crystal & symmetry & theory & volume [Å³ per atom] \\
\hline
ScNi4Al & Cmmm & r²SCAN & 13 \\
ordered Sr0.5Ca2.5Ga2As4 & C2 & PET-MAD-S 1.6 (machine-learned potential) & 25 \\